According to HSE, Ni2IrSb6(10-11) (P-31m) (11.3 Å film) has a density of states within about 0.2 eV of the Fermi level of 0.296 states/eV per atom. According to HSEsol, hexalithium uranate(10-11) (R-3m) (5.2 Å film) has an ionization potential of 5.73 eV. According to HSE, the (110) surface of Fe4CoAl (P4/mmm) (7.9 Å film) (remark: doubtful: it includes the strain energy of another functional's geometry) has a surface energy of 2.05 J/m2. According to SevenNet-0+D3(BJ) (machine-learned potential), Sc substituting for Pd in L12 Pd3Sn (Pm-3m) (1 in 24) has a substitution energy of -1.79 eV. At the GGA-PBEsol level, TiNiSi-type CoMnGe(001) (3.5 Å film) shows a work function of 4.47 eV. According to r2SCAN+rVV10, a neutral Al-on-Mn antisite (next to 4 Fe and 4 Mn) in AlFeMn2 (F-43m) (32-atom cell, from the pure elements) has a formation energy of -1.14 eV. According to SevenNet-0 (machine-learned potential), silver metasilicate (Pmmn) has a bulk modulus of 92 GPa. At the HSE level, Sn3Ni(0001) (P6_3/m) (5.9 Å film) shows a calculated band gap of 0.00 eV. At the LDA level, a thin (001)-oriented layer of Ir4In2CaGe4 (about 13 Å thick (on the ordered crystal's own axes), with Sn for the outermost Ge) shows a density of states within about 0.2 eV of the Fermi level of 0.420 states/eV per atom. According to LDA, a Pb substitutional on Fe in B2 FeCo (1 in 16) has a density of states within about 0.4 eV of the Fermi level of 1.049 states/eV per atom, a spin polarisation near the Fermi level of -65.30 %, a net spin moment of the cell of 65.53 μB and a largest spin moment on one atom of 2.596 μB. At the rev-vdW-DF2 level, a neutral vanadium vacancy in V2Ti3C5 (C2/m) (30-atom cell, from the pure elements) (remark: doubtful: it includes the strain energy of another functional's geometry) shows a formation energy of 6.73 eV. At the optB86b-vdW level, a neutral vanadium vacancy in VTa3N4 (P-6m2) (32-atom cell) (remark: doubtful: the moment doesn't fit the electron count, so bands are partly filled on this k-mesh) shows a net spin moment of the cell of 1.246 μB and a largest spin moment on one atom of 0.401 μB. At the HSE12s level, magnesium silicide(311) (Fm-3m) (11.4 Å film) shows a calculated band gap of 0.31 eV. Measurements on bulk Mg2Si (antifluorite, Fm-3m) find a band gap of 0.77 eV (0 K, indirect). According to r²SCAN, Si substituting for As (site 2 of 3) in SrPt4As6 (C2/c) (1 in 24) has a substitution energy of 0.62 eV. According to GGA-PBEsol, a neutral Sn vacancy in half-Heusler SnPtMg (24-atom cell, from the pure elements) (remark: doubtful) has a formation energy of 2.84 eV. According to r²SCAN, the (10-10) surface of MgScPt (P-62m) (12.3 Å film) has a surface energy of 1.31 J/m2. At the PET-OMat-S (machine-learned potential) level, the (11-20) surface of Rb2YScS4 (P-3m1) (7.8 Å film) shows a surface energy of 0.43 J/m2. According to PET-OMat-S (machine-learned potential), a neutral Si vacancy (next to 6 Ni and 3 Pt) in Pt3Ni5GeSi3 (Pm) (24-atom cell, from the pure elements) has a formation energy of 2.09 eV. According to HSE12+SOC, an ultrathin sheet of HgB2C8N8 (P-3m1) (2 layers) has an ionization potential of 10.97 eV. At the HSE level, a neutral In-on-Pd antisite in InPd3 (P6_3/mmc) (24-atom cell, Pd-rich) (remark: doubtful: it includes the strain energy of another functional's geometry) shows a formation energy of 1.50 eV. According to HSE, NiCoFe6 (P4/mmm) (remark: doubtful: it includes the strain energy of another functional's geometry) has an energy of mixing from Fe3Co and Fe3Ni in the Fm-3m structure of -14.76 meV/atom. According to GGA-PBEsol, AgYCa2Se4 (P2/m) has a calculated widest gap near the Fermi level of 0.546 eV and a calculated gap between filled and empty levels of 0.546 eV. At the r2SCAN+SOC level, a Zn substitutional on Mg in BiPdMg2 (P4/mmm) (1 in 16) shows a density of states within about 0.4 eV of the Fermi level of 0.349 states/eV per atom. At the r2SCAN+rVV10 level, a neutral Sc-on-In antisite (10-fold site) in In4Co2Sc3 (P-6) (27-atom cell, from the pure elements) (remark: doubtful: it includes the strain energy of another functional's geometry) shows a formation energy of 0.07 eV.